Computed values

| Compound | Case | Theory | Remark | ¹⁷O quadrupolar coupling constant C_Q [MHz] | EFG asymmetry parameter η |
|---|---|---|---|---|---|
| amorphous InGaZnO4 | O atom (bonded to 1 In, 1 Ga and 2 Zn; 2.66 Å from the defect) at interstitial H (charge -1; as H on metal; nearest metals Zn at 1.7 Å, In at 1.8 Å, Ga at 2.9 Å, Zn at 3.0 Å and In at 3.2 Å) | DFT (r2SCAN) | such values missed their lab check; a learned potential made the glass; usually not the lowest form at this charge; includes a lasting rearrangement of the glass | 3.47 | 0.57 |